## Ag2ZnSnS4 in Pc
HSE results
calculated direct band gap: 1.765 eV
orientationally averaged effective hole mass (harmonic average): 0.476 m₀

## ZrHf₂S₄Te₂ in P3m1, at 1 GPa
HSE06+D3(BJ) results
density of electronic states g(E) within roughly 0.2 eV on either side of the Fermi level: 0.162 states/eV per atom

## Mg3Cu2ZnSi2 in P3m1
r²SCAN results
enthalpy of formation: -0.02 eV/atom

## CrMnB₂ in Amm2
HSE results
density of electronic states g(E) within roughly 0.2 eV on either side of the Fermi level: 0.243 states/eV per atom
spin polarization around the Fermi energy: -2.03 %
highest spin moment of any atom: 3.319 μB